rev-vdW-DF2 predicts that atomic Br adsorbed on Al-terminated D023-ZrAl3(110) (remark: this method missed its lab check) has an adsorption energy E$_{ads}$ (negative = bound) of -3.62 eV and a formation energy relative to HBr(g) and H$_{2}$(g) of -1.94 eV. DFT (LDA) gives perovskite BaZrO$_{3}$ with 2 substitutional Y_Ba and 1 V_Ba in 8 formula units (lowest arrangement found, stress-free, space group Pmm2, pseudocubic axes a ≤ b ≤ c) (remark: not checked against measurements; includes local shifts around the defects) an average a-axis polar displacement of zirconium atoms of 0.088 Å, a mean Zr polar displacement along the b axis of 0.000 Å, an average polar displacement of Zr along c of 0.000 Å and a P$_{ionic}$ from formal oxidation states of 20.3 μC/cm2. r²SCAN+rVV10 predicts that an unsupported 6-cation-layer Hf$_{0.5}$Zr$_{0.5}$O$_{2}$ (001) slab cleaved from the monoclinic P21/c phase (Hf and Zr in alternate planes, 2×1 cell, bare, doped with 1 Si for Hf per 53 Å² cell, dopants in the outermost cation layer at the face with the lower vacuum level before doping) (remark: not checked against measurements; includes a lasting rearrangement of the host; the k-mesh can miss a band edge) has an IE at the face with the higher vacuum level in the undoped film of 7.46 eV, an IE on the side of the slab with the lower vacuum level before doping of 7.77 eV, an electron affinity of the surface that had the higher vacuum level before doping of 3.71 eV, a χ, face with the lower vacuum level pre-doping of 4.02 eV and a computed electronic band gap (counting any surface states) of 3.75 eV. HSE06 ΔSCF on r²SCAN+rVV10 geometries gives a Sn atom (bonded to 4 N, and to N of the surface) of intact adsorbed Sn(NMe2)4 on pristine GaN(10$\bar{1}$0) (coverage 1.01 per nm²) (remark: its lab check passed, but had no case like this; its calibration, in a metal, may not carry over) a Sn 3d5/2 binding energy (referenced to the vacuum level of the adsorbate-free surface, calibrated to one measured line) of 491.61 eV. ωB97X-D3(BJ) gives the gas-phase adduct of TaF$_{5}$ with CH$_{3}$SH preceding protonolysis to Ta(CH$_{3}$S)F$_{4}$ and HF (singlet) a ΔS with respect to the free reactants at 298 K and 1 bar of -150.4 J/(mol K) and a Σq_Hirshfeld (atoms of reactant 1) of -0.30 e. PBEsol ΔSCF on r²SCAN+rVV10 geometries gives a Cl atom (in ClH2OSi; bonded to Si; accepting an H bond from O) of the adsorbed product of the step O-SiHCl2* + H2O → O-SiHCl(OH)* + HCl (earlier: SiHCl3 binds at O-H and loses Cl as HCl) on amorphous InGaZnO4 with 6.9 OH per nm² (coverage 0.86 per nm²) (remark: its lab check passed, but had no case like this; one small patch, and a learned potential made the glass; the surface is metastable, as it has a lower form; the product may have lower forms) a Cl 2p3/2 binding energy (referenced to the vacuum level of the adsorbate-free surface, calibrated to one measured line) of 204.31 eV. rev-vdW-DF2 gives the reaction MoBr4* → MoBr3* + Br* on Si-terminated tetragonal MoSi2(112) precovered with 6.5 CH3 per nm² (1.24 nm² cell) (remark: this method missed its lab check on clean surfaces' barriers; the layer has a lower arrangement that the search missed; the surface itself rearranges; the layer rearranges into a higher form than its reference, and a lower one may exist; may include a further rebuilding of the surface; it binds differently on the clean surface) a change in transition-state energy from the clean surface, with both energies relative to the gas of 3.54 eV. PBEsol on rescaled r²SCAN geometries gives a suspended (100)-oriented film, 0.19 nm in thickness, of Mo$_{3}$Al (Pm$\bar{3}$n, No. 223) (1 atomic layer, both faces Al/Mo-terminated, 300 K, current along the less conductive in-plane <100> axis) (remark: not checked against measurements; functionals differ widely on its moments; very sensitive to the Fermi level) a conductance per unit width in the ballistic limit of 2.74 G₀/nm, a specific ballistic conductance G$_{b}$/A of 1.15 ×10¹⁵ S/m², a ballistic conductance per unit area relative to bulk of 2.07 and an electrical conductivity normalized to the bulk value for the same constant relaxation time of 1.63. r²SCAN+rVV10 gives the band of the antisymmetric Al-N stretch of NH bonded to three Al (one mode per cell) at the reacting site after the step N-H* + HfCl4 → N-HfCl3* + HCl on saturated AlN(10$\bar{1}$0) with one Al–NH$_{2}$ bond per topmost Al and one N–H bond per topmost N (0.9 nm² cell) (remark: the product may have lower forms) an average length of the stretching bonds of 1.880 Å. harmonic transition-state theory on RPBE//rev-vdW-DF2 predicts that the elementary step *ScCl$_{3}$ → *ScCl$_{2}$ + *Cl over Sc/Si-terminated ScSi(010) (lattice parameters ordered c < a < b) has a log10(k$_{f}$/s⁻¹) at 200 °C of 5.1, a log10(k$_{f}$/s⁻¹) at 300 °C of 6.5, a log10(k$_{f}$/s⁻¹) at 400 °C of 7.4, a lg(k$_{rev}$/s⁻¹) at 300 °C, site-normalised, unit coverages of 10.3 and a reactive sticking coefficient at 300 °C (log10) of 0.0. DD-PBE0 on HSE06 geometries gives W on Ge's site in rutile GeO2 (P42/mnm) (charge +1, spin 1/2, about D2h symmetry, nucleus: Ge with 6 O at 1.85 to 1.92 Å, 2.95 Å from the atom with the most spin, mean of 2 alike) a spin-up minus spin-down electron count in the atom's Voronoi cell of 0.021 electrons. PBEsol on HSE06 geometries gives the $\mathrm{Zr_{Al}}$–$\mathrm{Mg_{Al}}$ complex in alpha-aluminum(III) oxide (charge -1, spin 1/2, about C1 symmetry, nucleus: Zr with 6 O at 1.97 to 2.21 Å, part of the defect and with the most spin) (remark: not checked against measurements) a quadrupolar coupling constant of ⁹¹Zr of -43.9 MHz. HSE06 ΔSCF on r²SCAN+rVV10 geometries predicts that an O atom (bonded to H and C, and to Hf of the surface; donating 2 H bonds to O) of intact adsorbed 2,2,6,6-tetramethyl-3,5-heptanedione (enol) on hydroxylated m-HfO$_{2}$($\bar{1}$11) slab with 2.3 singly coordinated and 2.3 bridge-bonded OH groups per nm² of surface (coverage 0.57 per nm²) (remark: its lab check passed, but had no case like this; at best metastable, as a reacted form is lower) has an O 1s binding energy (referenced to the vacuum level of the adsorbate-free surface, calibrated to one measured line) of 538.91 eV and an O 1s CLS relative to the substrate component of 3.72 eV. r²SCAN on HSE06 geometries gives the $\mathrm{Si_{As}}$–$\mathrm{Ga_{As}}$ complex in gallium monoarsenide (charge +1, spin 1, about Cs symmetry, nucleus: As with 4 Ga at 2.42 to 2.47 Å, 4.03 Å from the atom with the most spin, mean of 2 alike) (remark: the ground state is unsure; the isotropic part lacks core polarization; in a test radical the isotropic part was over 25% off the all-electron value) a ⁷⁵As isotropic hyperfine coupling constant a$_{iso}$ of 13.0 MHz and a ⁷⁵As dipolar hyperfine coupling A$_{dip}$ (A∥ = A$_{iso}$ + 2A_dip) of 11.0 MHz. r²SCAN molecular dynamics gives the recoil ejection of AlCl from the surface of initially clean Al(111) surface with Cl at a coverage of 3.6 × 10¹⁴ cm⁻² (kick along the outward normal to the group fragment of 1 Al and 1 Cl as a whole, which has 2 Al-Al and 2 Al-Cl bonds to the surface and whose Al lies 1.65 Å below the highest atom, 0.83 nm² cell at 0 K, one trajectory after a recoil of 2.249 eV, the departing fragment being the kicked atoms with any ligands that hung on them, less any that have broken away) a Δz$_{frag}$ at t = 21.87 fs of 0.55 Å, a Δz$_{frag}$ at t = 44.15 fs of 1.00 Å, a Δz$_{frag}$ at t = 102.58 fs of 1.50 Å and a Δz$_{frag}$ at t = 231.14 fs of 2.01 Å. HSE06 on r²SCAN geometries predicts that a Zn atom (bonded to 5 O; 3.22 Å from the defect) at an O vacancy (charge 0; the missing O was bonded to 2 In and 2 Zn; nearest metals In at 1.7 Å, Zn at 2.1 Å, Zn at 2.4 Å, In at 2.6 Å and Zn at 3.2 Å) in In-Zn-O in the amorphous phase (In:Zn at. ratio 1:2) (remark: such values missed their lab check; a learned potential made the glass; it may ionize in a larger cell) has a C_Q (e²qQ/h) of ⁶⁷Zn of 29.8 MHz.